compound, system, functional, remark, result
V_O–2H complex in low-density a-InGaZnO4 (4.75 g/cm³), mean over sites, HSE06 (relaxed in HSE06), a learned potential made the glass; not checked against measurements, "lowest single-hop barrier (charge 0, H moves among the metals) 0.67 eV"
amorphous In-Ga-Zn-O (In:Ga:Zn = 1:3:2), "O atom (neighbours Ga at 1.84 Å (which has 3 O), Ga at 1.92 Å (5 O), Zn at 2.12 Å (4 O), In at 2.58 Å (6 O); 3.24 Å from the defect) at an O vacancy (charge +1; the missing O was bonded to 2 Ga and 1 Zn; nearest metals Ga at 1.9 Å, Ga at 1.9 Å, Zn at 2.8 Å, Ga at 3.2 Å and Ga at 3.3 Å)", LAK on r²SCAN geometries, a learned potential made the glass; this form is never the stable one in HSE06, net s spin on the atom (in its PAW sphere) 0.003 electrons; net p spin on the atom (in its PAW sphere) 0.080 electrons
2H-aluminium nitride, "As dopant on an Al site, charge -2, As relaxed off the site", HSE06, "from a small supercell, whose images affect the defect strongly", distance from As to N (the 2 nearest N among the neighbors of As and of its starting site) 1.98 Å; stretching force constant between As and N (the 2 nearest N among the neighbors of As and of its starting site) 9.1 eV/Å²; distance from As to N (the 3rd nearest N among the neighbors of As and of its starting site) 2.52 Å; stretching force constant between As and N (the 3rd nearest N among the neighbors of As and of its starting site) 1.2 eV/Å²; distance from As to N (the 4th nearest N among the neighbors of As and of its starting site) 2.83 Å; stretching force constant between As and N (the 4th nearest N among the neighbors of As and of its starting site) 2.5 eV/Å²
rock-salt Al0.67Sc0.33N with 12.5% Si substitution and 4.17% compensating cation vacancies (both per cation site), "stress-free, one quasi-random Al24Sc16Si6N48 cell", LDA, the same calculation in r2SCAN+rVV10 missed its lab check, energy relative to the wurtzite phase 56.8 meV per formula unit
monoclinic zirconium(IV) oxide, "Cl–vacancy defect pair (Cl_O–V_Zr), charge -3, on the O site with 3 Zr at 2.05 to 2.16 Å, atom: Zr with 6 O at 2.06 to 2.26 Å and 1 Cl at 2.59 Å, 2.6 Å from the defect", r2SCAN, -, Bader charge of Zr (ground state) 2.61 e; change in the Bader charge of Zr (from the perfect crystal) -0.05 e
the gas-phase dissociative ionization e⁻ + NbMe2 → NbMe⁺ + CH3 + 2 e⁻, -, PBE0-D3(BJ)//ωB97X-D3(BJ), not checked against measurements, thermochemical threshold energy at 0 K 9.49 eV
"Ag adatom on free-standing graphene with a H-passivated six-atom pore (one ring missing), one H on each of the 6 rim atoms", -, HSE06+rVV10 on r²SCAN+rVV10 geometries, not checked against measurements, barrier to pass through the sheet from where it lands 1.56 eV
amorphous In-Ga-Zn-O (In:Ga:Zn = 4:2:3), "In atom (bonded to 5 O; 2.97 Å from the defect) at an O vacancy (charge 0; the missing O was bonded to 1 In and 2 Ga; nearest metals Ga at 1.5 Å, In at 1.7 Å, Ga at 2.9 Å, In at 3.0 Å and Zn at 3.2 Å)", r2SCAN, not checked against measurements; a learned potential made the glass; with the core hole its sign may differ, initial-state In 1s binding-energy shift (relative to its element's mean in the defect-free film) -0.08 eV; initial-state In 1s binding-energy shift (relative to the same atom without the defect) 0.00 eV
saddle point for the gas-phase TaI5 + H → TaI4 + HI abstraction reaction, doublet path, ωB97X-D3(BJ), -, Ta-I distance (breaking bond) 2.65 Å; Ta-I Mayer bond order (breaking bond) 1.18; H-I distance (forming bond) 2.59 Å; H-I Mayer bond order (forming bond) 0.09
unimolecular decomposition P2H4⁻ → H + PH2PH⁻ in vacuum, parent molecule: diphosphane, ωB97M-V//ωB97X-D3(BJ), not checked against measurements; the ion is at best metastable, dissociation energy at 0 K 1.44 eV
bare Ru(0001), "reaction Ru(chd)(CO)3 → Ru(chd)(CO)2* + CO* (Ru(chd)(CO)3 = tricarbonyl(1,3-cyclohexadiene)ruthenium) at a full inhibitor layer of butanethiol (bound by BuSH → C4H9S* + ½ H2; 5.7 per nm²), less one molecule per cell,, 1.57 nm² cell", optB88-vdW//r²SCAN+rVV10, "not checked against measurements; other bonds change too; the inhibitors move aside, over an unknown barrier", reaction energy (from the separated reactants to the adsorbed products) -1.03 eV
B-doped Σ3 (111)[1-10] symmetric tilt grain boundary of fcc Cu, one solute atom per 0.66 nm², r2SCAN, not checked against measurements, free-surface segregation energy from an interstitial site in bulk Cu (negative if bound) (solute left where the cleavage finds it) -0.36 eV